First-principles data

Crystal	System	Method	Remark	Passivation reaction energy (negative if exothermic) exchanging atoms with fcc Al and Si (Fermi level at mid-gap of Si0.75Ge0.25) [eV]
SiO$_2$ on Si$_{0.75}$Ge$_{0.25}$(001) coherently strained to Si	Si dangling bond (backed by two Si and one Ge, a centre of the Pb family) with Al in place of the Si near the interface, Si$_{0.75}$Ge$_{0.25}$ side of interface 1, d = 0.9 Å	DFT-r2SCAN	one site in one model; not checked against measurements	0.03